Calculated properties

- Ba2CuWO6 (space group I4/mmm): r2SCAN+U total magnetic moment per atom 0.0 μB/atom
- CsZnIn2P3 (space group Ama2): r2SCAN total magnetic moment per atom 0.0 μB/atom
- PdRe2O8 (space group Fddd): vdW-DF3-opt2 total magnetic moment per atom 0.0 μB/atom
- Mn5Ti4O18 (space group P-1): r2SCAN total magnetic moment per atom 0.0 μB/atom
- ordered Mg0.125Zn0.875O (space group P3m1): r2SCAN total magnetic moment per atom 0.0 μB/atom
- Hf2VB6 (space group P6/mmm): r2SCAN+rVV10 total magnetic moment per atom 0.0 μB/atom
- YS2 (space group P4/nmm): vdW-DF3-opt2 total magnetic moment per atom 0.0 μB/atom
- Hf3S4 (space group Amm2): r2SCAN total magnetic moment per atom 0.0 μB/atom
- ordered Ga0.5Al0.5N (space group P3m1): r2SCAN total magnetic moment per atom 0.0 μB/atom
- NaBi3S5 (space group C2/c): r2SCAN+rVV10 total magnetic moment per atom 0.0 μB/atom
- V2W2O11 (space group P21/c): r2SCAN+U total magnetic moment per atom 0.0 μB/atom
- rutile TiO2 (space group P42/mnm): HSE06+D3 total magnetic moment per atom 0.0 μB/atom
- Cs3MoO4 (space group Pnma): r2SCAN+U (remark: the magnetic order is undecided) total magnetic moment per atom 0.1 μB/atom
- Ag2TiO3 (space group C2/c): r2SCAN+U total magnetic moment per atom 0.0 μB/atom
- CaNb2O4 (space group Pbcm): r2SCAN+rVV10 total magnetic moment per atom 0.0 μB/atom
- Hf2HgC (space group P63/mmc): PBEsol total magnetic moment per atom 0.0 μB/atom